## amorphous In-Ga-Zn-O (In:Ga:Zn = 3:1:1), H atom (neighbours Ga at 1.63 Å (which has 3 O), In at 1.94 Å (3 O); nearest O at 2.64 and 2.77 Å) at an O vacancy holding two H (charge 0; as two H on metals; the missing O was bonded to 2 In and 1 Ga; nearest metals In at 1.8 Å, Ga at 2.0 Å, In at 2.9 Å, Zn at 3.1 Å and In at 3.3 Å)
HSE06 on r2SCAN geometries results
remark: such values missed their lab check, which had only other elements; a learned potential made the glass; includes a lasting rearrangement of the glass
²H quadrupole coupling constant C_Q: 0.079 MHz
quadrupolar asymmetry parameter η<sub>Q</sub>: 0.20

## amorphous In-Ga-Zn oxide (In:Ga:Zn = 1:4:1), H atom (of a hydroxyl; nearest O at 0.989 and 1.63 Å; its O has Ga at 1.85 Å (which has 5 O), Zn at 1.94 Å (4 O)) at an O vacancy holding two H (charge +2; as one H on metal and a hydroxyl; the missing O was bonded to 3 Ga and 1 Zn; nearest metals Ga at 1.8 Å, Ga at 2.0 Å, Ga at 2.4 Å, Zn at 2.7 Å and Ga at 3.5 Å)
LAK on r2SCAN geometries results
remark: such values missed their lab check, which had only other elements; a learned potential made the glass
²H quadrupole coupling constant C_Q: 0.209 MHz
quadrupolar asymmetry parameter η<sub>Q</sub>: 0.09

## amorphous In-Ga-Zn-O (In:Ga:Zn = 2:3:1), H atom (neighbours In at 1.75 Å (which has 4 O), Ga at 1.86 Å (3 O); nearest O at 2.34 and 2.36 Å) at an O vacancy with one H 2.9 Å away (charge -1; as H on metal; the missing O was bonded to 1 In and 2 Ga; the metals nearest to the vacant site are Ga at 1.4 Å, Ga at 1.6 Å, In at 2.2 Å, Ga at 2.8 Å and Ga at 3.5 Å)
LAK on r2SCAN geometries results
remark: such values missed their lab check, which had only other elements; a learned potential made the glass; metals trap two of the electrons, and in HSE06 such forms are almost never as stable as charge +1
²H quadrupole coupling constant C_Q: 0.080 MHz
quadrupolar asymmetry parameter η<sub>Q</sub>: 0.16

## amorphous In-Ga-Zn-O (In:Ga:Zn = 10:1:1), H atom (of a hydroxyl; nearest O at 0.972 and 2.58 Å; its O has In at 2.16 Å (which has 5 O), In at 2.29 Å (6 O), In at 2.46 Å (6 O)) at interstitial H (charge +1; as a hydroxyl; nearest metals In at 2.7 Å, In at 2.7 Å, In at 2.7 Å, In at 3.2 Å and In at 3.2 Å)
r2SCAN results
remark: such values missed their lab check, which had only other elements; a learned potential made the glass; the structure isn't a minimum in HSE06
²H quadrupole coupling constant C_Q: 0.285 MHz
quadrupolar asymmetry parameter η<sub>Q</sub>: 0.02

## a-InZnO (In:Zn = 1:5), H atom (neighbours Zn at 1.79 Å (which has 3 O), Zn at 1.82 Å (3 O), Zn at 2.00 Å (3 O); nearest O at 2.69 and 2.77 Å) at an O vacancy holding one H (charge -1; as H on metal; the missing O was bonded to 1 In and 3 Zn; nearest metals Zn at 1.8 Å, Zn at 2.0 Å, Zn at 2.2 Å, In at 2.7 Å and Zn at 3.0 Å)
r2SCAN results
remark: such values missed their lab check, which had only other elements; a learned potential made the glass; it may ionize in a larger cell; metals trap two of the electrons, and in HSE06 such forms are almost never as stable as charge +1; includes a lasting rearrangement of the glass
²H quadrupole coupling constant C_Q: -0.031 MHz
quadrupolar asymmetry parameter η<sub>Q</sub>: 0.18

## low-density amorphous InGaZnO<sub>4</sub> (5.53 g/cm³), H atom (of a hydroxyl; nearest O at 1.002 and 1.64 Å; its O has Ga at 1.95 Å (which has 4 O), Zn at 1.98 Å (4 O)) at interstitial H (charge +1; as a hydroxyl; nearest metals Ga at 2.3 Å, Zn at 2.3 Å, Zn at 2.7 Å, Ga at 2.8 Å and In at 3.0 Å)
LAK on r2SCAN geometries results
remark: such values missed their lab check, which had only other elements; a learned potential made the glass
²H quadrupole coupling constant C_Q: 0.186 MHz
quadrupolar asymmetry parameter η<sub>Q</sub>: 0.17

## a-InZnO (In:Zn = 1:3), H atom (neighbours Zn at 1.59 Å (which has 2 O), Zn at 1.89 Å (4 O); nearest O at 2.38 and 2.69 Å) at an O vacancy holding two H (charge 0; as two H on metals; the missing O was bonded to 4 Zn; nearest metals Zn at 1.7 Å, Zn at 2.0 Å, Zn at 2.5 Å, Zn at 3.1 Å and Zn at 3.4 Å)
HSE06 on r2SCAN geometries results
remark: such values missed their lab check, which had only other elements; a learned potential made the glass; includes a lasting rearrangement of the glass
²H quadrupole coupling constant C_Q: 0.069 MHz
quadrupolar asymmetry parameter η<sub>Q</sub>: 0.22

## amorphous In-Ga-Zn-O (In:Ga:Zn = 1:3:6), H atom (of a hydroxyl; nearest O at 0.993 and 1.77 Å; its O has Zn at 1.97 Å (which has 4 O), Zn at 2.07 Å (4 O), In at 2.34 Å (6 O)) at interstitial H (charge +1; as a hydroxyl; nearest metals Zn at 2.3 Å, Zn at 2.4 Å, Zn at 2.5 Å, Zn at 2.6 Å and In at 2.8 Å)
LAK on r2SCAN geometries results
remark: such values missed their lab check, which had only other elements; a learned potential made the glass; includes a lasting rearrangement of the glass
²H quadrupole coupling constant C_Q: 0.209 MHz
quadrupolar asymmetry parameter η<sub>Q</sub>: 0.03

## amorphous In-Ga oxide (In:Ga = 1:1), H atom (of a hydroxyl; nearest O at 0.977 and 2.13 Å; its O has Ga at 2.06 Å (which has 5 O), In at 2.24 Å (4 O), In at 2.30 Å (5 O)) at interstitial H (charge -1; as a hydroxyl; nearest metals Ga at 2.6 Å, In at 2.7 Å, In at 2.9 Å, In at 2.9 Å and Ga at 2.9 Å)
HSE06 on r2SCAN geometries results
remark: such values missed their lab check, which had only other elements; a learned potential made the glass; metals trap two of the electrons, and in HSE06 such forms are almost never as stable as charge +1
²H quadrupole coupling constant C_Q: 0.263 MHz
quadrupolar asymmetry parameter η<sub>Q</sub>: 0.03

## a-InGaO (In:Ga = 1:5), H atom (of a hydroxyl; nearest O at 0.980 and 1.88 Å; its O has Ga at 1.82 Å (which has 4 O), Ga at 2.05 Å (6 O)) at interstitial H (charge -1; as a hydroxyl; nearest metals Ga at 2.3 Å, Ga at 2.6 Å, In at 2.7 Å, Ga at 2.8 Å and Ga at 3.1 Å)
HSE06 on r2SCAN geometries results
remark: such values missed their lab check, which had only other elements; a learned potential made the glass; metals trap two of the electrons, and in HSE06 such forms are almost never as stable as charge +1
²H quadrupole coupling constant C_Q: 0.249 MHz
quadrupolar asymmetry parameter η<sub>Q</sub>: 0.04

## a-InZnO (In:Zn = 1:1), H atom (neighbours Zn at 1.70 Å (which has 3 O), Zn at 1.71 Å (3 O), Zn at 2.13 Å (5 O); nearest O at 2.60 and 2.72 Å) at interstitial H (charge -1; as H on metal; nearest metals Zn at 1.7 Å, Zn at 1.7 Å, Zn at 2.1 Å, In at 3.4 Å and Zn at 3.5 Å)
r2SCAN results
remark: such values missed their lab check, which had only other elements; a learned potential made the glass; usually not the lowest form at this charge; includes a lasting rearrangement of the glass
²H quadrupole coupling constant C_Q: -0.043 MHz
quadrupolar asymmetry parameter η<sub>Q</sub>: 0.55

## a-GaZnO (Ga:Zn = 5:1), H atom (neighbours Ga at 1.63 Å (which has 2 O), Zn at 2.20 Å (4 O); nearest O at 2.55 and 2.65 Å) at an O vacancy with one H 2.9 Å away (charge -1; as H on metal; the missing O was bonded to 3 Ga; the metals nearest to the vacant site are Ga at 1.5 Å, Ga at 1.6 Å, Ga at 2.1 Å, Ga at 3.1 Å and Ga at 3.5 Å)
r2SCAN results
remark: such values missed their lab check, which had only other elements; a learned potential made the glass; metals trap two of the electrons
²H quadrupole coupling constant C_Q: 0.060 MHz
quadrupolar asymmetry parameter η<sub>Q</sub>: 0.06

## amorphous In-Ga-Zn-O (In:Ga:Zn = 5:1:6), H atom (neighbours In at 1.80 Å (which has 3 O), In at 2.05 Å (4 O); nearest O at 2.25 and 2.74 Å) at an O vacancy holding one H (charge -1; as H on metal; the missing O was bonded to 4 In; nearest metals In at 1.5 Å, In at 2.1 Å, In at 2.2 Å, In at 2.5 Å and Zn at 3.7 Å)
r2SCAN results
remark: such values missed their lab check, which had only other elements; a learned potential made the glass; it may ionize in a larger cell; metals trap two of the electrons, and in HSE06 such forms are almost never as stable as charge +1
²H quadrupole coupling constant C_Q: 0.056 MHz
quadrupolar asymmetry parameter η<sub>Q</sub>: 0.13

## amorphous In-Zn oxide (In:Zn = 1:2), H atom (of a hydroxyl; nearest O at 1.003 and 1.65 Å; its O has Zn at 2.02 Å (which has 4 O), In at 2.15 Å (6 O), In at 2.26 Å (6 O)) at interstitial H (charge +1; as a hydroxyl; nearest metals Zn at 2.2 Å, Zn at 2.5 Å, In at 2.6 Å, In at 2.6 Å and In at 2.8 Å)
r2SCAN results
remark: such values missed their lab check, which had only other elements; a learned potential made the glass
²H quadrupole coupling constant C_Q: 0.185 MHz
quadrupolar asymmetry parameter η<sub>Q</sub>: 0.06

## a-InGaO (In:Ga = 1:2), H atom (neighbours In at 1.72 Å (which has 3 O), In at 2.25 Å (5 O); nearest O at 2.40 and 2.46 Å) at interstitial H (charge -1; as H on metal; nearest metals In at 1.7 Å, In at 2.3 Å, Ga at 3.0 Å, In at 3.1 Å and Ga at 3.1 Å)
LAK on r2SCAN geometries results
remark: such values missed their lab check, which had only other elements; a learned potential made the glass; usually not the lowest form at this charge
²H quadrupole coupling constant C_Q: 0.064 MHz
quadrupolar asymmetry parameter η<sub>Q</sub>: 0.26

## amorphous In-Ga-Zn-O (In:Ga:Zn = 4:2:3), H atom (neighbours Ga at 1.58 Å (which has 3 O); nearest O at 2.52 and 2.66 Å) at an O vacancy with one H 3.4 Å away (charge -1; as H on metal; the missing O was bonded to 1 In, 1 Ga and 2 Zn; the metals nearest to the vacant site are In at 1.4 Å, In at 2.1 Å, In at 2.1 Å, Zn at 3.0 Å and Ga at 3.4 Å)
r2SCAN results
remark: such values missed their lab check, which had only other elements; a learned potential made the glass; metals trap two of the electrons, and in HSE06 such forms are almost never as stable as charge +1
²H quadrupole coupling constant C_Q: 0.066 MHz
quadrupolar asymmetry parameter η<sub>Q</sub>: 0.05

## a-InGaO (In:Ga = 2:1), H atom (neighbours Ga at 1.74 Å (which has 5 O), In at 1.90 Å (4 O); nearest O at 2.63 and 2.66 Å) at an O vacancy holding one H (charge -1; as H on metal; the missing O was bonded to 2 In and 1 Ga; nearest metals Ga at 1.8 Å, In at 2.0 Å, In at 2.4 Å, In at 3.4 Å and In at 3.5 Å)
LAK on r2SCAN geometries results
remark: such values missed their lab check, which had only other elements; a learned potential made the glass; it may ionize in a larger cell; metals trap two of the electrons, and in HSE06 such forms are almost never as stable as charge +1; includes a lasting rearrangement of the glass
²H quadrupole coupling constant C_Q: 0.059 MHz
quadrupolar asymmetry parameter η<sub>Q</sub>: 0.18

## amorphous In-Ga-Zn oxide (In:Ga:Zn = 3:2:1), H atom (neighbours In at 1.89 Å (which has 4 O), In at 2.15 Å (5 O), In at 2.32 Å (5 O), In at 2.44 Å (5 O); nearest O at 2.56 and 2.60 Å) at an O vacancy holding one H (charge +1; as H on metal; the missing O was bonded to 4 In; nearest metals In at 2.0 Å, In at 2.2 Å, In at 2.2 Å, In at 2.3 Å and Ga at 3.3 Å)
HSE06 on r2SCAN geometries results
remark: such values missed their lab check, which had only other elements; a learned potential made the glass
²H quadrupole coupling constant C_Q: 0.038 MHz
quadrupolar asymmetry parameter η<sub>Q</sub>: 0.22

## amorphous Ga-Zn oxide (Ga:Zn = 1:2), H atom (of a hydroxyl; nearest O at 0.984 and 1.71 Å; its O has Zn at 1.91 Å (which has 4 O), Zn at 1.96 Å (4 O)) at interstitial H (charge +1; as a hydroxyl; nearest metals Zn at 2.3 Å, Zn at 2.4 Å, Ga at 2.5 Å, Zn at 2.8 Å and Zn at 3.0 Å)
LAK on r2SCAN geometries results
remark: such values missed their lab check, which had only other elements; a learned potential made the glass
²H quadrupole coupling constant C_Q: 0.229 MHz
quadrupolar asymmetry parameter η<sub>Q</sub>: 0.15

## a-GaZnO (Ga:Zn = 1:1), H atom (of a hydroxyl; nearest O at 0.961 and 2.33 Å; its O has Ga at 1.87 Å (which has 4 O), Zn at 2.10 Å (4 O)) at interstitial H (charge -1; as a hydroxyl; nearest metals Ga at 2.4 Å, Ga at 2.6 Å, Zn at 2.7 Å, Ga at 2.8 Å and Ga at 2.8 Å)
LAK on r2SCAN geometries results
remark: such values missed their lab check, which had only other elements; a learned potential made the glass; metals trap two of the electrons
²H quadrupole coupling constant C_Q: 0.315 MHz
quadrupolar asymmetry parameter η<sub>Q</sub>: 0.03

## amorphous In-Ga-Zn oxide (In:Ga:Zn = 2:1:1), H atom (neighbours Zn at 1.70 Å (which has 3 O), In at 1.85 Å (4 O), In at 2.26 Å (4 O); nearest O at 2.37 and 2.48 Å) at an O vacancy holding one H (charge -1; as H on metal; the missing O was bonded to 3 In and 1 Zn; nearest metals Zn at 1.7 Å, In at 1.9 Å, In at 2.0 Å, In at 2.4 Å and Ga at 3.7 Å)
HSE06 on r2SCAN geometries results
remark: such values missed their lab check, which had only other elements; a learned potential made the glass; it may ionize in a larger cell; metals trap two of the electrons, and in HSE06 such forms are almost never as stable as charge +1
²H quadrupole coupling constant C_Q: 0.062 MHz
quadrupolar asymmetry parameter η<sub>Q</sub>: 0.33

## a-GaZnO (Ga:Zn = 1:5), H atom (neighbours Ga at 1.65 Å (which has 3 O), Zn at 1.79 Å (3 O); nearest O at 2.83 and 2.83 Å) at an O vacancy holding one H (charge +1; as H on metal; the missing O was bonded to 1 Ga and 2 Zn; nearest metals Ga at 1.8 Å, Zn at 1.9 Å, Zn at 2.4 Å, Zn at 3.3 Å and Zn at 3.6 Å)
HSE06 on r2SCAN geometries results
remark: such values missed their lab check, which had only other elements; a learned potential made the glass
²H quadrupole coupling constant C_Q: 0.082 MHz
quadrupolar asymmetry parameter η<sub>Q</sub>: 0.14

## amorphous In-Ga oxide (In:Ga = 3:1), H atom (of a hydroxyl; nearest O at 1.004 and 1.60 Å; its O has In at 2.24 Å (which has 6 O), In at 2.28 Å (5 O), In at 2.33 Å (6 O)) at interstitial H (charge +1; as a hydroxyl; nearest metals In at 2.6 Å, In at 2.6 Å, In at 2.6 Å, In at 2.8 Å and In at 3.2 Å)
HSE06 on r2SCAN geometries results
remark: such values missed their lab check, which had only other elements; a learned potential made the glass; includes a lasting rearrangement of the glass
²H quadrupole coupling constant C_Q: 0.181 MHz
quadrupolar asymmetry parameter η<sub>Q</sub>: 0.03

## amorphous In-Ga-Zn-O (In:Ga:Zn = 1:3:2), H atom (of a hydroxyl; nearest O at 0.983 and 1.94 Å; its O has Ga at 2.05 Å (which has 3 O), Zn at 2.11 Å (4 O), In at 2.34 Å (6 O)) at interstitial H (charge -1; as a hydroxyl; nearest metals Ga at 2.3 Å, Zn at 2.4 Å, Zn at 2.7 Å, In at 2.8 Å and Ga at 2.8 Å)
HSE06 on r2SCAN geometries results
remark: such values missed their lab check, which had only other elements; a learned potential made the glass; metals trap two of the electrons, and in HSE06 such forms are almost never as stable as charge +1; includes a lasting rearrangement of the glass
²H quadrupole coupling constant C_Q: 0.242 MHz
quadrupolar asymmetry parameter η<sub>Q</sub>: 0.07

## amorphous In-Ga-Zn-O (In:Ga:Zn = 2:1:3), H atom (of a hydroxyl; nearest O at 1.010 and 1.49 Å; its O has Zn at 2.00 Å (which has 4 O), In at 2.16 Å (6 O), In at 2.29 Å (5 O)) at interstitial H (charge -1; as a hydroxyl; nearest metals Zn at 2.5 Å, Zn at 2.6 Å, Zn at 2.6 Å, Ga at 2.7 Å and In at 2.7 Å)
HSE06 on r2SCAN geometries results
remark: such values missed their lab check, which had only other elements; a learned potential made the glass; it may ionize in a larger cell; metals trap two of the electrons, and in HSE06 such forms are almost never as stable as charge +1
²H quadrupole coupling constant C_Q: 0.170 MHz
quadrupolar asymmetry parameter η<sub>Q</sub>: 0.01

## amorphous In-Ga-Zn oxide (In:Ga:Zn = 5:1:3), H atom (neighbours Zn at 1.73 Å (which has 4 O), Zn at 1.94 Å (4 O), In at 2.27 Å (5 O); nearest O at 2.54 and 2.55 Å) at interstitial H (charge -1; as H on metal; nearest metals Zn at 1.7 Å, Zn at 1.9 Å, In at 2.3 Å, Ga at 2.4 Å and Zn at 3.1 Å)
r2SCAN results
remark: such values missed their lab check, which had only other elements; a learned potential made the glass; usually not the lowest form at this charge; the sign means little, as η is near 1
²H quadrupole coupling constant C_Q: 0.027 MHz
quadrupolar asymmetry parameter η<sub>Q</sub>: 0.94

## a-GaZnO (Ga:Zn = 2:1), H atom (neighbours Zn at 1.66 Å (which has 4 O), Ga at 1.69 Å (3 O); nearest O at 2.60 and 2.60 Å) at interstitial H (charge -1; as H on metal; nearest metals Zn at 1.7 Å, Ga at 1.7 Å, Ga at 3.2 Å, Ga at 3.3 Å and Ga at 3.4 Å)
r2SCAN results
remark: such values missed their lab check, which had only other elements; a learned potential made the glass; usually not the lowest form at this charge; includes a lasting rearrangement of the glass
²H quadrupole coupling constant C_Q: 0.065 MHz
quadrupolar asymmetry parameter η<sub>Q</sub>: 0.45

## amorphous In-Ga-Zn-O (In:Ga:Zn = 1:2:1), H atom (of a hydroxyl; nearest O at 0.972 and 2.23 Å; its O has Ga at 1.88 Å (which has 4 O), Ga at 2.04 Å (3 O)) at interstitial H (charge -1; as a hydroxyl; nearest metals Ga at 2.4 Å, Ga at 2.5 Å, In at 3.1 Å, Ga at 3.3 Å and Ga at 3.3 Å)
r2SCAN results
remark: such values missed their lab check, which had only other elements; a learned potential made the glass; metals trap two of the electrons, and in HSE06 such forms are almost never as stable as charge +1; includes a lasting rearrangement of the glass
²H quadrupole coupling constant C_Q: 0.281 MHz
quadrupolar asymmetry parameter η<sub>Q</sub>: 0.04

## amorphous Ga2O3, H atom (neighbours Ga at 1.66 Å (which has 3 O), Ga at 1.75 Å (3 O); nearest O at 2.68 and 2.69 Å; H at 2.26 Å) at an O vacancy holding two H (charge 0; as two H on metals; the missing O was bonded to 3 Ga; nearest metals Ga at 1.8 Å, Ga at 1.9 Å, Ga at 2.0 Å, Ga at 2.8 Å and Ga at 3.2 Å)
r2SCAN results
remark: such values missed their lab check, which had only other elements; a learned potential made the glass
²H quadrupole coupling constant C_Q: 0.078 MHz
quadrupolar asymmetry parameter η<sub>Q</sub>: 0.20

## a-InZnO (In:Zn = 5:1), H atom (of a hydroxyl; nearest O at 0.969 and 2.55 Å; its O has Zn at 2.17 Å (which has 5 O), In at 2.19 Å (5 O), In at 2.34 Å (6 O)) at interstitial H (charge +1; as a hydroxyl; nearest metals Zn at 2.5 Å, In at 2.6 Å, In at 2.6 Å, In at 3.0 Å and Zn at 3.2 Å)
LAK on r2SCAN geometries results
remark: such values missed their lab check, which had only other elements; a learned potential made the glass
²H quadrupole coupling constant C_Q: 0.299 MHz
quadrupolar asymmetry parameter η<sub>Q</sub>: 0.04

## amorphous In-Ga-Zn oxide (In:Ga:Zn = 1:1:2), H atom (neighbours Zn at 1.61 Å (which has 3 O), Zn at 1.68 Å (3 O), In at 2.44 Å (4 O); nearest O at 2.87 and 2.92 Å) at an O vacancy holding two H (charge 0; as two H on metals; the missing O was bonded to 1 In, 1 Ga and 2 Zn; nearest metals In at 2.1 Å, Zn at 2.1 Å, Zn at 2.1 Å, Ga at 2.5 Å and Zn at 3.4 Å)
HSE06 on r2SCAN geometries results
remark: such values missed their lab check, which had only other elements; a learned potential made the glass; the sign means little, as η is near 1
²H quadrupole coupling constant C_Q: 0.058 MHz
quadrupolar asymmetry parameter η<sub>Q</sub>: 0.90

## amorphous In-Ga-Zn-O (In:Ga:Zn = 2:1:2), H atom (neighbours Zn at 1.70 Å (which has 4 O), Zn at 1.83 Å (4 O); nearest O at 2.54 and 2.61 Å) at interstitial H (charge -1; as H on metal; nearest metals Zn at 1.7 Å, Zn at 1.8 Å, In at 3.0 Å, Ga at 3.0 Å and In at 3.2 Å)
HSE06 on r2SCAN geometries results
remark: such values missed their lab check, which had only other elements; a learned potential made the glass; usually not the lowest form at this charge
²H quadrupole coupling constant C_Q: 0.060 MHz
quadrupolar asymmetry parameter η<sub>Q</sub>: 0.08